[DFT-r2SCAN] (10-10)-oriented NbReSi surface (P-62m, hexagonal), 5.9 Å film (remark: doubtful: it includes the strain energy of another functional's geometry): surface energy = 2.83 J/m2
[PBE+D3(BJ)] (100)-oriented NaAlSi surface (P4/nmm, tetragonal), 12.3 Å film (remark: doubtful: it includes the strain energy of another functional's geometry): surface energy = 0.86 J/m2
[MACE-MPA-0 (machine-learned potential)] Ta2O5 (C2/m), (001) surface, 10.3 Å film: surface energy = 0.84 J/m2
[MACE-MPA-0 (machine-learned potential)] (010)-oriented Fe3Co2Ni surface (Cmmm, orthorhombic), 5.8 Å film: surface energy = 2.26 J/m2
[r²SCAN+rVV10] (10-10)-oriented MoAl5 surface (P6322, hexagonal), 8.5 Å film (remark: doubtful: it includes the strain energy of another functional's geometry): surface energy = 2.27 J/m2
[DFT-PBEsol] (001)-oriented SnOS surface (P213, cubic), 5.7 Å film: surface energy = 0.38 J/m2
[MACE-MPA-0 (machine-learned potential)] CsCl-type LiHg (Pm-3m), (110) surface, 9.2 Å film: surface energy = 0.51 J/m2
[MACE-MPA-0 (machine-learned potential)] LuN (Fm-3m), (001) surface, 7.0 Å film: surface energy = 1.14 J/m2
[vdW-DF2] hexagonal La2O3 (P-3m1), (0001) surface, 12.4 Å film: surface energy = 0.83 J/m2
[DFT-PBEsol] (11-20)-oriented RuPt surface (P-6m2, hexagonal), 8.2 Å film: surface energy = 2.74 J/m2
[RPBE] (110)-oriented RuNi2Si6 surface (Immm, orthorhombic), 6.3 Å film (remark: doubtful: it includes the strain energy of another functional's geometry): surface energy = 1.07 J/m2
[DFT (LDA)] (11-20)-oriented RuWN2 surface (P3m1, trigonal), 4.2 Å film: surface energy = 1.90 J/m2
[PET-MAD-S 1.6 (machine-learned potential)] (11-20)-oriented TiMoAlC surface (P-3m1, trigonal), 6.0 Å film: surface energy = 2.56 J/m2
[PET-OMat-S (machine-learned potential)] (110)-oriented Cu2InAl3 surface (Fmm2, orthorhombic), 6.5 Å film: surface energy = 0.86 J/m2
[SevenNet-l3i5 (machine-learned potential)] (10-10)-oriented RuCo surface (P-3m1, trigonal), 4.6 Å film: surface energy = 2.66 J/m2
[PET-MAD-S 1.6 (machine-learned potential)] (110)-oriented zinc blende ZnS surface, 3.8 Å film: surface energy = 0.46 J/m2